DFT results

| formula | space group | system | theory | remark | result |
|---|---|---|---|---|---|
| Pd₂AuGa₂ | P4/mbm, #127 | (100) surface, 3.6 Å slab | DFT-r2SCAN | - | work function 4.43 eV |
| CsI₄ | P2₁/c, #14 | (001) surface, 5.1 Å slab | DFT-r2SCAN | - | theoretical smallest direct gap 2.206 eV |
| TiPdGe | P31m | Si substituting for Pd, 1 in 9 | r2SCAN+SOC | doubtful: it includes the strain energy of another functional's geometry | substitution energy 1.71 eV |
| La₅Ag₄Al | P4/mmm, #123 | (110) surface, 10.6 Å slab | HISS | - | theoretical band gap 0.00 eV |
| Mn3Cu3Se8 | R-3m | neutral Mn-on-Cu antisite (4-fold site), 28-atom cell, from the pure elements | DFT-PBEsol | - | formation energy 0.30 eV |
| alpha-SrSiO₃ | - | Nb_{Si} defect (site 2 of 2), 1 in every 6 substituted | DFT-r2SCAN | - | net spin moment of the cell 1 μB |
| Au₂Cu₂Sn₃Bi | P3m1, #156 | (112̄0) surface, 8.6 Å slab | DFT-PBEsol | - | theoretical band gap 0.00 eV |
| LaRu₂P₂ | I4/mmm, #139 | (101) surface, 3.8 Å slab | DFT-r2SCAN | - | work function 4.40 eV |
| Sn₂GeSi | Ama2, #40 | (100) surface, H-capped slab of thickness 8.5 Å | HISS | doubtful: this k-mesh is coarse for a metal | ionization energy 5.02 eV |
| Hf₂NbC₃ | P3̄m1, #164 | (101̄0) surface, 8.4 Å slab | r2SCAN+SOC | doubtful: the average over energy may be far from the value at the Fermi level itself, and can even change the other way | density of states within about 0.2 eV of the Fermi level 0.286 states/eV per atom |
| Ta₃W₅C₃N₅ | Pm, #6 | neutral V_{N} defect (site 4 of 5), simulation box of 32 atoms | TM | - | density of states within about 0.4 eV of the Fermi level 0.403 states/eV per atom |
| Sc5As4Se | C2/m | - | DFT-r2SCAN | - | density of states within about 0.4 eV of the Fermi level 0.223 states/eV per atom |
| In2AlN3 | Cm | neutral In vacancy (site 2 of 4), 36-atom cell | DFT-r2SCAN | - | net spin moment of the cell 3.001 μB |
| Ta₄Rh₅ | I4/mmm, #139 | (100) surface, 4.2 Å slab | DFT-PBEsol | - | theoretical band gap 0.00 eV |
| In5AlAs6 | P31m | neutral In vacancy (site 1 of 2), 36-atom cell | DFT-r2SCAN | doubtful: the moment doesn't fit the electron count, so bands are partly filled on this k-mesh | net spin moment of the cell 0.500 μB; largest spin moment on one atom 0.081 μB |
| PdNi₄Cu₄ | I4/mmm, #139 | (001) surface, 7.1 Å slab | DFT-r2SCAN | - | net magnetic moment 0.32 μB/atom |